Calculations on H loss from Si2H6* to give SiH3SiH2* and H* on the Si-terminated (111) facet of NiSi2 already carrying 15.6 Ni adatoms per nm² (1.15 nm² cell) with RPBE//rev-vdW-DF2 (remark: the surface itself rearranges) yield a reverse activation barrier from the separately adsorbed products of 0.53 eV and an energy of the transition state relative to the gas-phase reactant of -0.92 eV. Calculations on the reaction CoCl2* → CoCl* + Cl* on Si-terminated CoSi2(111) precovered with 6.3 I per nm² (1.12 nm² cell) with r²SCAN+rVV10//rev-vdW-DF2 (remark: the same calculation in rev-vdW-DF2 missed its lab check on clean surfaces' barriers; the layer has a lower arrangement that the search missed; the saddle has no imaginary mode on a rigid slab; counts from the reactant's rearranged layer; the top may be too high, as its layer is in a higher form than the reactant's) yield a reverse activation barrier from the separately adsorbed products of 1.41 eV, an energy of the transition state relative to the gas-phase reactant of -1.15 eV and an energy of the transition state less that on the clean surface, both relative to the gas of 1.53 eV. With RPBE//rev-vdW-DF2, we obtain for the reaction SiH2I2* → SiH2I* + I* on Si-terminated MnP-type RhSi(011) (axes b < a < c) precovered with 4.4 CH2CHCH2 per nm² (1.58 nm² cell) (remark: the layer rearranges into a higher form than its reference, and a lower one may exist; a lower path may have been missed; the saddle is mainly another motion than the bond's breaking) a reverse activation barrier from the separately adsorbed products of 2.24 eV and an energy of the transition state relative to the gas-phase reactant of 3.78 eV. With optB88-vdW//rev-vdW-DF2, we obtain for Si3H8* → SiH3SiH2* + SiH3* on Nb-precovered, Si-terminated NbSi2(10-12) (16.9 Nb/nm²) (1.53 nm² cell) (remark: the same calculation in rev-vdW-DF2 missed its lab check on clean surfaces' barriers; the surface itself rearranges; the layer rearranges into a lower form than its reference; an adsorbed state may be short-lived; the layer is metastable; only an estimate, as no saddle converged; a reactant or product has no intact minimum) a reverse activation barrier from the separately adsorbed products of 2.59 eV. Calculations on the reaction CH3CH2I* → CH2CH2I* + H* on Ru(0001) precovered with 2.9 tmm per nm² (1.02 nm² cell, tmm: trimethylenemethane) with RPBE//rev-vdW-DF2 (remark: an adsorbed state may be short-lived; further bonds break past the saddle) yield a reverse activation barrier from the separately adsorbed products of 0.52 eV. With RPBE//rev-vdW-DF2, we obtain for the loss of one H atom from adsorbed CH3CH2I to the Mo(110) surface, leaving CH3CHI* and H*, at a chlorine precoverage of 8.9 atoms per nm² (1.12 nm² cell) (remark: the layer rearranges into a higher form than its reference, and a lower one may exist) a reverse activation barrier from the separately adsorbed products of 0.31 eV and an energy of the transition state relative to the gas-phase reactant of 3.23 eV. Calculations on Si3H8* → SiH3SiH2* + SiH3* on iPr-amd-precovered (1.3 nm⁻²) Ni/Si-terminated NiSi(111) (1.54 nm² cell, iPr-amd: N,N'-diisopropylacetamidinate) with r²SCAN+rVV10//rev-vdW-DF2 (remark: the same calculation in rev-vdW-DF2 missed its lab check on clean surfaces' barriers; the layer rearranges into a higher form than its reference, and a lower one may exist) yield a reverse activation barrier from the separately adsorbed products of 1.99 eV and an energy of the transition state relative to the gas-phase reactant of -0.32 eV. With r²SCAN+rVV10//rev-vdW-DF2, we obtain for the reaction Al(CH3)3* → Al(CH3)2* + CH3* on Al-terminated θ-CuAl2(001) precovered with 2.2 hfac per nm² (1.83 nm² cell, hfac: hexafluoroacetylacetonate) (remark: the same calculation in rev-vdW-DF2 missed its lab check on clean surfaces' barriers; the layer rearranges into a lower form than its reference; the surface itself rearranges; the layer has a lower arrangement that the search missed; counts from the reactant's rearranged layer; the search may have missed a lower arrangement of the layer) a reverse activation barrier from the separately adsorbed products of 1.06 eV. Calculations on the reaction SiHCl3* → SiHCl2* + Cl* on Si-terminated TaSi2(10-12) precovered with 7.9 Br per nm² (1.53 nm² cell) with RPBE//rev-vdW-DF2 (remark: the surface itself rearranges; the layer rearranges into a lower form than its reference; the layer rearranges into a higher form than its reference, and a lower one may exist; the layer has a lower arrangement that the search missed; may include a further rebuilding of the surface; only an estimate, as no saddle converged) yield a reverse activation barrier from the separately adsorbed products of 1.06 eV. With optB88-vdW//rev-vdW-DF2, we obtain for AlH(CH3)2* dissociation to Al(CH3)2* + H* on the (100) face of Al-terminated RuAl carrying 6.5 CH3 per nm² (1.07 nm² cell) (remark: the same calculation in rev-vdW-DF2 missed its lab check on clean surfaces' barriers; the layer rearranges into a higher form than its reference, and a lower one may exist; an adsorbed state may be short-lived; the barrier may be too high, as the path starts above the reactants' lowest state) a reverse activation barrier from the separately adsorbed products of 0.96 eV. With rev-vdW-DF2, we obtain for SiH3Cl* → SiH3* + Cl* on Ru/Si-terminated CsCl-type RuSi(110) with 14.4 Si/nm² preadsorbed (0.97 nm² cell) (remark: this method missed its lab check on clean surfaces' barriers; the surface itself rearranges) a reverse activation barrier from the separately adsorbed products of 1.41 eV. With r²SCAN+rVV10//rev-vdW-DF2, we obtain for the reaction IrCl* → Ir* + Cl* on Al/Ir-terminated IrAl(110) precovered with 6.8 Al(CH3) per nm² (1.02 nm² cell) (remark: the same calculation in rev-vdW-DF2 missed its lab check on clean surfaces' barriers; the layer rearranges into a higher form than its reference, and a lower one may exist; an adsorbed state may be short-lived; only an estimate, as no saddle converged) a reverse activation barrier from the separately adsorbed products of 0.22 eV. With r²SCAN+rVV10//rev-vdW-DF2, we obtain for the step BH3* + Cl* → BH2* + HCl* on Ir(111) with a preadsorbed Cl coverage of 7.8 nm⁻² (1.03 nm² cell) (remark: the same calculation in rev-vdW-DF2 missed its lab check on clean surfaces' barriers; the layer rearranges into a higher form than its reference, and a lower one may exist; an adsorbed state may be short-lived; the search may have missed a lower arrangement of the layer; further bonds break past the saddle) a reverse activation barrier from the separately adsorbed products of 0.85 eV. With RPBE//rev-vdW-DF2, we obtain for the reaction SiH2I2* → SiHI2* + H* on Si-terminated PtSi(011) (axes b < a < c) precovered with 17.7 Pt per nm² (1.58 nm² cell) (remark: a pose with a barely broken bond is lower; an adsorbed state may be short-lived; the saddle is mainly another motion than the bond's breaking) a reverse activation barrier from the separately adsorbed products of 1.25 eV. With RPBE//rev-vdW-DF2, we obtain for the formation of SiH3* and Cl* from SiH3Cl* on the Co/Si-terminated CoSi(100) slab with CH2CHCH2 preadsorbed at a surface density of 3.4 nm⁻² (1.17 nm² cell) (remark: the layer rearranges into a higher form than its reference, and a lower one may exist) a reverse activation barrier from the separately adsorbed products of 1.08 eV, an energy of the transition state relative to the gas-phase reactant of 1.33 eV and an energy of the transition state less that on the clean surface, both relative to the gas of 1.68 eV. Calculations on the step SiH4* + Cl* → SiH3* + HCl* on Rh(211) with a preadsorbed Cl coverage of 5.6 nm⁻² (1.07 nm² cell) with r²SCAN+rVV10//rev-vdW-DF2 (remark: the same calculation in rev-vdW-DF2 missed its lab check on clean surfaces' barriers; an adsorbed state may be short-lived; only an estimate, as no saddle converged; the slab's lower magnetic state isn't used) yield a reverse activation barrier from the separately adsorbed products of 2.44 eV. With r²SCAN+rVV10//rev-vdW-DF2, we obtain for dissociation of adsorbed SiH2I2 into adsorbed SiH2I and adsorbed I on Ni-terminated δ-Ni2Si(100), axes ordered b < a < c, at a CH2CHCH2 precoverage of 2.9 nm⁻² (1.05 nm² cell) (remark: the same calculation in rev-vdW-DF2 missed its lab check on clean surfaces' barriers; the layer rearranges into a higher form than its reference, and a lower one may exist; the barrier may be too high, as the path starts above the reactants' lowest state; the saddle has no imaginary mode on a rigid slab; the barrier may be too low, as DFT didn't follow the whole path) a reverse activation barrier from the separately adsorbed products of 1.40 eV. Calculations on the reaction SiF* → F* + Si* on Si-terminated tetragonal WSi2(112) precovered with 4.8 Cl per nm² (1.24 nm² cell) with r²SCAN+rVV10//rev-vdW-DF2 (remark: the same calculation in rev-vdW-DF2 missed its lab check on clean surfaces' barriers; the surface itself rearranges; the layer rearranges into a higher form than its reference, and a lower one may exist) yield a reverse activation barrier from the separately adsorbed products of 1.52 eV. With optB88-vdW//rev-vdW-DF2, we obtain for SiH3Cl* dissociation to SiH3* + Cl* on the (110) face of Si-terminated Mo3Si carrying 3.7 N(CH3)2 per nm² (1.35 nm² cell) (remark: the same calculation in rev-vdW-DF2 missed its lab check on clean surfaces' barriers; the layer rearranges into a higher form than its reference, and a lower one may exist; the search may have missed a lower arrangement of the layer) a reverse activation barrier from the separately adsorbed products of 0.23 eV, an energy of the transition state relative to the gas-phase reactant of -0.74 eV and an energy of the transition state less that on the clean surface, both relative to the gas of 0.45 eV. Calculations on Si3H8* dissociation into SiH3SiH2SiH2* and H* on the Si-terminated (112) surface of tetragonal MoSi2 with 5.6 preadsorbed I atoms per nm² (1.24 nm² cell) with r²SCAN+rVV10//rev-vdW-DF2 (remark: the same calculation in rev-vdW-DF2 missed its lab check on clean surfaces' barriers; the surface itself rearranges; the layer rearranges into a higher form than its reference, and a lower one may exist; the barrier may be far too high, as the path may not begin at the reactant's lowest pose; the search may have missed a lower arrangement of the layer) yield a reverse activation barrier from the separately adsorbed products of 1.25 eV. With RPBE//rev-vdW-DF2, we obtain for the dissociation of adsorbed Al(CH3)3 into adsorbed Al(CH3)2 and CH3 on the Al/Rh-terminated RhAl(110) surface bearing 5.9 Cl atoms per nm² (1.01 nm² cell) (remark: the layer rearranges into a higher form than its reference, and a lower one may exist) a reverse activation barrier from the separately adsorbed products of 0.58 eV and an energy of the transition state relative to the gas-phase reactant of 0.91 eV. With optB88-vdW//rev-vdW-DF2, we obtain for the reaction Ti(cyclo[CCHCHCHCH])* → Ti* + cyclo[CCHCHCHCH]* on Al-terminated γ-TiAl(110) precovered with 15.3 Al per nm² (1.37 nm² cell) (remark: the same calculation in rev-vdW-DF2 missed its lab check on clean surfaces' barriers; the barrier may be far too high, as the path may not begin at the reactant's lowest pose; only an estimate, as no saddle converged) a reverse activation barrier from the separately adsorbed products of 0.15 eV and an energy of the transition state less that on the clean surface, both relative to the gas of -0.61 eV.